Simulation summary

When the (110) surface of chalcopyrite GaAlAs2 (I-42d) is calculated with r2SCAN meta-GGA, the ionization energy is 5.40 eV.

When Tl₃YO₆(111) (#206) is calculated with r2SCAN meta-GGA, the ionization energy is 6.18 eV.

When the (001) surface of Cs2SrF4 (I4/mmm) is calculated with r2SCAN+rVV10, the ionization energy is 6.52 eV.

When the (110) surface of double perovskite Ba2MgWO6 (Fm-3m) is calculated with r2SCAN meta-GGA, the ionization energy is 5.75 eV.

We ran r2SCAN meta-GGA on WTeO₆(101̄1) (#148) and found that its ionization energy is 6.38 eV.

When BaPb₂Hf₂S₇(100) (#36) is calculated with r2SCAN meta-GGA, the ionization energy is 5.45 eV.

When the (10-10) surface of Ge2NbF9 (P-3c1) is calculated with r2SCAN+rVV10, the ionization energy is 7.64 eV.

We ran r2SCAN+rVV10 on GaRhSe₃(112̄0) (#160) and found that its ionization energy is 5.03 eV.

We ran r2SCAN meta-GGA on YCuOTe(102) (#129) and found that its ionization energy is 3.74 eV.

When the (102̄) surface plane of BiBeO(PO₄) (#14) is calculated with r2SCAN meta-GGA, the ionization energy is 6.47 eV.

When the (010) surface of Cs2HfO3 (Cmce) is calculated with r2SCAN meta-GGA, the ionization energy is 3.76 eV.

When SiOS(001) (#5) is calculated with r2SCAN meta-GGA, the ionization energy is 6.64 eV.